compound	space group	case	theory	remark	result
diamond cubic elemental silicon	Fd3̄m	substitutional In neighboring substitutional C, charge 0, spin 1/2, about Cs symmetry, nucleus: Si with 4 Si at 2.34 to 2.36 Å, 3.77 Å from the atom with the most spin, mean of 2 alike	HSE06 hybrid DFT	the cell is far too small for this state	atomic spin population (Voronoi partitioning) 0.015 electrons; local p-channel spin population (PAW-sphere projection) 0.007 electrons; integrated d spin density inside the atomic PAW sphere 0.001 electrons
reaction Ge(GeH₃)(OH)₂-GeH₃ + OH⁻ (Ge-Ge cleavage, aqueous, Ge cluster model)	-	with 4 extra explicit water molecules and 1 M etchant, via an associative route	ωB97M-V/SMD//B3LYP-D4	this method missed its lab check	E_elec(PC) rel. to isolated reactants -66.2 kJ mol⁻¹